| formula | symmetry | system | functional | oxygen-17 hyperfine interaction tensor eigenvalue closest to zero [MHz] | ¹⁷O principal hyperfine coupling constant (middle by magnitude) [MHz] | ¹⁷O principal hyperfine coupling constant (largest in magnitude) [MHz] | core correction A_1c to the ¹⁷O Fermi-contact hyperfine coupling [MHz] |
|---|---|---|---|---|---|---|---|
| monoclinic ZrO2 | P21/c | Ag on Zr's site, charge -2, spin 1/2, about C1 symmetry, nucleus: O with 2 Zr at 1.97 to 2.09 Å and 1 Ag at 2.08 Å, 2.08 Å from the atom with the most spin | HSE06 hybrid DFT | -37.4 | -37.8 | -90.4 | 14.4 |